CO on GaN(10-10) with every top Ga capped by one OH and every top N capped by one H, molecular adsorption, coverage 1.01 nm⁻² / r2SCAN+rVV10 (remark: at best metastable, as a reacted form is lower in r2SCAN+rVV10) / q_ads (Bader, net) 0.00 e / VL shift upon adsorption -0.02 eV